Compound  Functional  Remark  Em of the P–vacancy complex on Cu sites, ∥ [001] [eV]  Em of the P–vacancy complex on Cu sites, ∥ [1-30] [eV]  Energy barrier for P interstitial or interstitialcy migration along [001] [eV]
P diffusion within the Σ5 symmetric tilt grain boundary with (310) boundary plane and [001] tilt axis in fcc Cu  r²SCAN  this method missed its lab check  0.74  1.18  0.53